Formula, Space group, Method, Average DOS within approximately ±0.2 eV of the Fermi level [states/eV per atom]
tetragonal AlW4, I4/m, MS-B86bl, 0.478
TaVMo, Imma, HSE06, 0.363